## trigonal Hf2TiS6 [P-31m, #162]
r²SCAN+D4 results
volume: 22 Å³/atom

## CsMoP2O7 [P21/c]
r²SCAN+U results
volume: 15 Å³/atom

## monoclinic RbCrBr3 [C2/c, #15]
r²SCAN+rVV10 results
volume: 30 Å³/atom

## orthorhombic La2SnS5 [Pbam, #55]
r²SCAN results
volume: 23 Å³/atom